Simulation summary

r²SCAN+rVV10 gives the InRh12Sb10Se13 (01-1) surface (P1) a surface energy γ of 1.2 J m-2. r²SCAN predicts that the NiPd2Te2 (112) surface (C2) (spin-restricted) has a surface energy γ of 0.6 J m-2. r²SCAN predicts that the Ba2Ru2Cu4P5 (001) surface (I4/mmm) has a surface energy γ of 0.8 J m-2. r²SCAN predicts that the (0001) surface of Sc5Hf2Ta3Os10 (R-3m) has a surface energy γ of 3.0 J m-2. r²SCAN gives the KBe4P3 (10-11) surface (R-3m) a surface energy γ of 0.5 J m-2. r²SCAN predicts that the (21-30) surface of YNi3Cu2 (P6/mmm) (no spin) has a surface energy γ of 2.0 J m-2. r²SCAN predicts that the MoFeSn (331) surface (F-43m) (spin-restricted) (remark: may be polar) has a surface energy γ of 2.4 J m-2. GGA-PBEsol predicts that the MgRhAl (001) surface (I4mm) has a surface energy γ of 0.9 J m-2. r²SCAN predicts that the TaNi2Pt (010) surface (Pmn2_1) (spin-restricted) has a surface energy γ of 2.2 J m-2. r²SCAN gives the YCuAl (0001) surface (P-62m) a surface energy γ of 1.6 J m-2. r²SCAN predicts that the (11-20) surface of ErMgPd (P-62m) has a surface energy γ of 1.1 J m-2. r²SCAN predicts that the SrNiCu4 (131) surface (Cmmm) (spin-restricted) has a surface energy γ of 1.3 J m-2. r²SCAN gives the Sr3Pt2 (10-11) surface (R-3) a surface energy γ of 0.6 J m-2. r²SCAN gives the Zr6RuO (010) surface (P-1) a surface energy γ of 1.7 J m-2. r²SCAN gives the CaHfW2N6 (22-1) surface (C2/c) a surface energy γ of 1.4 J m-2. r²SCAN+rVV10 gives the B2 tin monotelluride (100) surface (remark: perhaps lowered by a distortion) a surface energy γ of 0.1 J m-2. r²SCAN gives the (01-12) surface of CoGaSn (R-3m) (no spin) (remark: perhaps lowered by a distortion) a surface energy γ of 0.9 J m-2. r²SCAN predicts that the BaSrSiO4 (011) surface (Pnma) has a surface energy γ of 0.9 J m-2. r²SCAN gives the Sr16Bi7PdPtSc7O48 (-111) surface (P1) (remark: may be polar) a surface energy γ of 1.3 J m-2. r²SCAN+rVV10 gives the (110) facet of omeiite (OsAs2) (Pnnm) a surface energy γ of 1.9 J m-2. r²SCAN+rVV10 gives the In9Sn7PTe15 (10-11) surface (R-3m) a surface energy γ of 0.5 J m-2. r²SCAN predicts that the ordered ZnIBr0.5Cl0.5 (130) surface (Cmc2_1) has a surface energy γ of 0.1 J m-2. r²SCAN+rVV10 gives the ZnBeTe2 (120) surface (Pna2_1) a surface energy γ of 0.5 J m-2. r²SCAN gives the Cu2ZnGeO4 (12-1) surface (P2/c) a surface energy γ of 0.8 J m-2.